At the DFT (PBEsol) level, ordered Rb0.5Li0.5F (C2/c) (+2.4% uniaxial deformation along [100], cell otherwise fixed) (remark: doubtful) shows a hole mass (harmonic mean over directions) of 5.528 m_e. According to SCAN, CaB2PtO6 (R-3) (remark: doubtful) has a hole mass (harmonic mean over directions) of 2.156 m_e. At the DFT (PBE) level, aluminum telluride (R3) (remark: doubtful) shows a hole mass (harmonic mean over directions) of 0.476 m_e. At the DFT (PBE) level, LaTaO4 (P-4m2) shows a hole mass (harmonic mean over directions) of 3.127 m_e. According to DFT (PBEsol), monoclinic HfO2 (P21/c) (-0.75% biaxial strain in the (001) plane) (remark: doubtful) has a hole mass (harmonic mean over directions) of 2.671 m_e. According to r2SCAN+D3(BJ), β-germanium tetrabromide (remark: doubtful) has a hole mass (harmonic mean over directions) of 3.195 m_e. At the PW91 level, rhombohedral barium titanate (R3m) (-1.5% uniaxial deformation along [0001]) shows a hole mass (harmonic mean over directions) of 1.248 m_e. According to DFT (PBEsol), Sn3HfO8 (Cmmm) has a hole mass (harmonic mean over directions) of 1.555 m_e. According to r2SCAN meta-GGA, Sn2ZrPb3O9 (Pmm2) (biaxial ε∥ = +0.5%, (001) plane) (remark: doubtful) has a hole mass (harmonic mean over directions) of 0.804 m_e. According to DFT (PBE), TiO2 (P3221) (on the lattice of SnO2) (remark: doubtful) has a hole mass (harmonic mean over directions) of 2.124 m_e. Experiment gives unstrained TiO2 (anatase, I41/amd) a hole mass of 0.8 m_e (298 K). At the r2SCAN meta-GGA level, Pb3CdSe4 (C2/m) (+1.5% biaxial strain in the (100) plane) shows a hole mass (harmonic mean over directions) of 0.257 m_e, an energy relative to the unstrained cell of 2.655 meV/atom and a mean in-plane stress, positive in tension of 1.056 GPa. According to r2SCAN meta-GGA, BCT-zinc oxide (biaxial ε∥ = +3%, (001) plane) has a hole mass (harmonic mean over directions) of 0.524 m_e, an energy relative to the unstrained cell of 9.951 meV/atom and a mean in-plane stress, positive in tension of 4.461 GPa. When unstrained ZnO (P63mc) is measured, the hole mass is 0.59 m_e (overall value).